Simulation summary

Q: What does r2SCAN on r2SCAN+rVV10 geometries give for a surface Hf atom (bonded to 7 O; 2.6 Å below the adsorbate-free surface's top heavy atom) beside intact adsorbed Sn(NMe2)4 on amorphous HfO2 bearing 6.7 OH groups per square nanometer (adsorbate coverage of 0.84 per nm²) (remark: one small patch, and a learned potential made the glass; at best metastable, as a reacted form is lower; a bond of the surface opens)?
A: The Bader effective charge of hafnium in the ground state is 2.65 e and the final-state Bader charge of Hf, including the core-hole charge is 2.80 e.